With r²SCAN, we obtain for Pt6TlSn [P4/mmm] a D(EF) with spin-orbit interaction of 0.46 per eV per atom. Calculations on Sr2Au3ZnAl4 [P-4m2, tetragonal] with r²SCAN yield a D(EF) with spin-orbit interaction of 0.40 per eV per atom.